First-principles data

When delafossite YCuO$_2$ in R$\bar{3}$m, No. 166 is calculated with LC-ωPBE, the computed largest energy gap near the Fermi level is 9.068 eV and the computed energy gap between occupied and unoccupied states is 9.068 eV. As measured, YCuO2 (phase not stated) has an optical gap of 3.5 eV. When the Mg-Pt-Zn compound MgPt$_5$Zn$_4$ in P4/mmm, No. 123 is calculated with DFT (LDA) (remark: doubtful: it includes the strain energy of another functional's geometry), the E$_{form}$ is -0.62 eV/atom. We ran r2SCAN+D3(BJ) on Ca4H2F2BrCl3 in Fmm2 and found that its average distance from Cl to its 8 nearest neighbors is 3.002 Å. We ran DFT-PBEsol on CV$_2$ in P$\bar{3}$m1, No. 164 and found that its density of states N(E) averaged over approximately E$_F$ ± 0.4 eV is 0.629 states/eV per atom. When the (100) surface of WPt4Cu3 in I4/mmm (9.7 Å film) is calculated with EAM (force field), the surface formation energy is 2.36 J m⁻². We ran HSEsol on the (11$\bar{2}$0) surface of Mg$_2$CdZnO$_4$ (magnesium cadmium zinc oxide) in P3m1, No. 156 (film thickness 6.7 Å) and found that its computed energy gap is 2.98 eV. When substitutional iridium on the aluminum site (next to 1 N) in Al$_6$C$_3$N$_2$ in R$\bar{3}$m, No. 166 (substitution level 1/24) is calculated with DFT (r2SCAN), the cell parameter a is 3.267 Å, the cell parameter along the c axis is 40.12 Å, the ⟨d$_{NN}$⟩ at the dopant site is 2.091 Å and the per-atom volume change ΔV/V$_0$ is 0.334 %. We ran DFT (r2SCAN) on the Zr-Pt-Ni-Pd compound ZrPtNi$_3$Pd in R3m, No. 160 and found that its density of states N(E) averaged over approximately E$_F$ ± 0.4 eV is 0.946 states/eV per atom, its G$_{VRH}$ is 92.66 GPa, its isotropic Young's modulus in the Voigt–Reuss–Hill (VRH) scheme is 242.7 GPa, its VRH Poisson's ratio is 0.310, its polycrystalline longitudinal elastic wave velocity v$_l$ is 5.382 km/s and its S-wave velocity of the polycrystalline material is 2.826 km/s.